First-principles data

[r2SCAN+rVV10] La2TiWS6 (P-1): maximum local magnetic moment = 0.83 μB, Js = 0.01 T, abs(P(EF)) = 17 %, min(E_non-FM) − EFM = -11 meV per magnetic atom
[r2SCAN+rVV10] Ba4As2Te (I-42d, no. 122): formation energy per atom = -1.61 eV atom⁻¹